DFT results

HSE06 predicts that Ca3SnBr8 [R-3m] has a theoretical band gap of 3.06 eV.
r2SCAN+rVV10 predicts that LiNiIn₂ [No. 225] has a shear modulus of 48 GPa and a Young's modulus of 122 GPa.
r2SCAN gives KNaBa₇Al₁₂O₂₄Te [No. 160] a density of 3.43 g/cm³, an energy above competing phases of 12 meV/atom and a cohesive energy of 5.94 eV/atom.
HSE06 predicts that Mg2ZnBeTe4 [I-42m] has a theoretical least direct gap of 2.80 eV.
r2SCAN gives the (100) Hf₅As₄ surface [No. 64] a surface energy of 1.05 J/m².
r2SCAN predicts that the (01-15) surface of Zr2W3Os [R-3m] has a surface energy of 3.06 J/m².
r2SCAN predicts that CaBeAlPN₄ [No. 144] has an energy of formation of -1.27 eV per atom.
r2SCAN+U predicts that K4BaCu6O12 [Cmmm] has a bulk modulus of 50 GPa.
LDA gives the (101) Y₅Si₄ surface [No. 62] a surface energy of 1.39 J/m².
the study of adsorption in BEEF-vdW (on RPBE's structures) predicts that the (111) α-Rh₂As surface (slab: large) has a spread of the adsorption energy of H over BEEF-vdW's ensemble of 0.10 eV, a spread of the adsorption energy of S over BEEF-vdW's ensemble of 0.16 eV and a spread of the adsorption energy of H less that of S over BEEF-vdW's ensemble of 0.11 eV.
r2SCAN gives K₄Ge₃Si₂₀ [No. 223] a density of 2.80 g/cm³, an energy above competing phases of 41 meV/atom, a cohesive energy of 4.05 eV/atom and a states at Fermi level of 0.35 per eV per atom.
r2SCAN+rVV10 gives the (11-20) BiTe₂ surface [No. 164] a work function of 4.57 eV.